When a surface Ta atom (bonded to 10 Ta, and to 2 C and O of the adsorbate; level with the adsorbate-free surface's top heavy atom) beside the adsorbed product of the step W(CO)5* → W(CO)4* + CO* (earlier: W(CO)6 dissociates at its bond to CO) on clean Ta(110) surface (coverage 0.81 per nm²) is calculated with RPBE ΔSCF on r²SCAN+rVV10 geometries (remark: its lab check passed, but had no case like this; the product may have lower forms), the core-level Ta 4f7/2 binding energy (from the Fermi level, calibrated to one measured line) is 22.09 eV and the core-level Ta 4f7/2 binding-energy shift (relative to the substrate's own line) is 0.53 eV.